First-principles data

compound	symmetry	method	energy of mixing from Hg3CdSe2Te2 and Hg3CdS2Te2 in the R3m structure [meV/atom]
Hg6Cd2Se3STe4	Pm	PBEsol	-2.477